DFT results

Silver incorporated on the carbon sublattice (AgC) in 4H-SiC (4H polytype, hexagonal (h) C site, charge +3, no free-carrier scattering, 1e20 defects/cm³, 300 K, relaxation-time approximation) was studied in PBEsol (partly with r2SCAN force constants) + T-matrix and Boltzmann transport (remark: the same calculation in r2SCAN missed its lab check on dopants that give free carriers; the defect's scattering is probably a little low; from a small supercell, whose images affect the defect strongly), where its phonon frequency at 50% cumulative lattice thermal conductivity equals 4.7 THz and its MFP at the 50% point of the phonon thermal conductivity accumulation function equals 270 nm.